Li2InBi (Fm-3m) / r²SCAN+rVV10 / shear modulus 24 GPa / Young's modulus 58 GPa
C54 titanium digermanide / r2SCAN meta-GGA / shear modulus 91 GPa / Young's modulus 219 GPa